DFT results

When the recoil ejection of Br from the surface of a-HfO2 with OH at 6.7 per nm², then bromine-substituted (Br for OH, 3.3 per nm²) (kick along the outward normal to the Br atom, which has 2 Br-Hf bonds to the surface and lies 2.00 Å below the highest atom, 1.19 nm² cell at 0 K) is calculated with r²SCAN molecular dynamics (remark: not checked against measurements; it probably comes clear as an ion, and the cost of making it neutral is counted; a learned potential made the glass), the estimated outward kinetic energy E_k retained by the bromine atom after ejection by a recoil of 6.526 eV is 0.39 eV.